Simulation summary

With HSEsol, we obtain for Hf2 Ni5 Ru1 Zr4 (I4mm) (remark: doubtful: the cell and its end members may not have kept one structure) an enthalpy of mixing ΔH_mix from the P4/mmm end members HfZr2Ru3 and HfZr2Ni3 of 14.73 meV/atom.